{"compound": "Zr2TeSe2", "space_group": "Immm", "method": "r2SCAN+rVV10", "real permittivity ε′ at 633 nm": 8.2, "dielectric loss factor ε″ at 633 nm wavelength": 13}
{"compound": "CaRhPdGe2", "space_group": "I-4m2", "method": "r2SCAN", "real permittivity ε′ at 633 nm": -3.7, "dielectric loss factor ε″ at 633 nm wavelength": 12}
{"compound": "Rh2ZrAl", "space_group": "I4/mmm", "method": "r2SCAN", "real permittivity ε′ at 633 nm": 6.2, "dielectric loss factor ε″ at 633 nm wavelength": 20}
{"compound": "Mo3Rh4", "space_group": "Immm", "method": "r2SCAN", "real permittivity ε′ at 633 nm": -8.8, "dielectric loss factor ε″ at 633 nm wavelength": 42}
{"compound": "NiAu2Bi4", "space_group": "R-3m", "method": "r2SCAN+rVV10", "real permittivity ε′ at 633 nm": -15, "dielectric loss factor ε″ at 633 nm wavelength": 25}
{"compound": "Ni3CuAl4", "space_group": "P4/mmm", "method": "r2SCAN", "real permittivity ε′ at 633 nm": 6.6, "dielectric loss factor ε″ at 633 nm wavelength": 13}
{"compound": "MoCrCoIr", "space_group": "Pmmm", "method": "r2SCAN", "real permittivity ε′ at 633 nm": 2.6, "dielectric loss factor ε″ at 633 nm wavelength": 43}
{"compound": "Zr2Ir2Al", "space_group": "Immm", "method": "r2SCAN", "real permittivity ε′ at 633 nm": 0.03, "dielectric loss factor ε″ at 633 nm wavelength": 12}
{"compound": "LaYTe2", "space_group": "R-3m", "method": "r2SCAN+rVV10", "real permittivity ε′ at 633 nm": -1.4, "dielectric loss factor ε″ at 633 nm wavelength": 3.8}
{"compound": "Zr2Pd3Zn", "space_group": "P4mm", "method": "r2SCAN", "real permittivity ε′ at 633 nm": 9.2, "dielectric loss factor ε″ at 633 nm wavelength": 17}
{"compound": "CaCoNiAs2", "space_group": "I-4m2", "method": "r2SCAN", "real permittivity ε′ at 633 nm": -3.0, "dielectric loss factor ε″ at 633 nm wavelength": 14}
{"compound": "CaCo4Sn2Ge4", "space_group": "I-42m", "method": "r2SCAN", "real permittivity ε′ at 633 nm": 17, "dielectric loss factor ε″ at 633 nm wavelength": 25}
{"compound": "Sr2Ni2Zn15", "space_group": "R-3m", "method": "r2SCAN", "real permittivity ε′ at 633 nm": -13, "dielectric loss factor ε″ at 633 nm wavelength": 21}
{"compound": "Ca2Pt4Si3As", "space_group": "P-4m2", "method": "r2SCAN", "real permittivity ε′ at 633 nm": -8.5, "dielectric loss factor ε″ at 633 nm wavelength": 13}
{"compound": "Ca2MgSn9", "space_group": "P4/mmm", "method": "r2SCAN", "real permittivity ε′ at 633 nm": -34, "dielectric loss factor ε″ at 633 nm wavelength": 19}
{"compound": "Fe6NiPt", "space_group": "Cmmm", "method": "r2SCAN", "real permittivity ε′ at 633 nm": -6.4, "dielectric loss factor ε″ at 633 nm wavelength": 16}